Calculated properties

- PbCl4 in I-42m: SevenNet-l3i5+D3(BJ) (machine-learned potential) (remark: without LO-TO splitting) highest zone-center phonon 331 cm-1
- Ru2AgCu3 in Amm2, at 1.5 GPa: PET-OMat-S (machine-learned potential) (remark: without LO-TO splitting) highest zone-center phonon 229 cm-1
- La3YSc2Se3S3 in Cm, on the lattice of La3YLu2Se3S3: GGA-PBEsol (remark: without LO-TO splitting) highest zone-center phonon 298 cm-1
- platinum(II) sulfide in P4_2/m, +1.5% equibiaxial strain in (001): HSE (remark: without LO-TO splitting) highest zone-center phonon 447 cm-1
- AgKO2 in C2/c: GGA-PBEsol (remark: without LO-TO splitting) highest zone-center phonon 590 cm-1
- Cs2PdTe2 in Immm: r²SCAN+D3(BJ)-ATM (remark: without LO-TO splitting) highest zone-center phonon 192 cm-1
- Mg2S3SeZn2 in Pm, [010] axis strained by +1.6%, remaining dimensions unchanged: r²SCAN (remark: without LO-TO splitting) highest zone-center phonon 348 cm-1
- AuPSr2 in R-3m: WC (remark: doubtful: it relaxed to a cell whose proportions differ from the given one's by over 8%; without LO-TO splitting) highest zone-center phonon 220 cm-1
- Ag3BiCd2O6 in C2/m, -3% equibiaxial strain in (010): r²SCAN (remark: without LO-TO splitting) highest zone-center phonon 625 cm-1
- Ti3Sn in Pm-3m, +1% uniaxial strain along [111], other dimensions held: HSEsol (remark: without LO-TO splitting) highest zone-center phonon 265 cm-1
- CuAl2-type NiTa2 in I4/mcm, +2% (100) biaxial strain, out-of-plane dimension fixed: r²SCAN (remark: without LO-TO splitting) highest zone-center phonon 315 cm-1
- AlGa2Ir3 in P4/mmm: MACE-MPA-0 (machine-learned potential) (remark: without LO-TO splitting) highest zone-center phonon 336 cm-1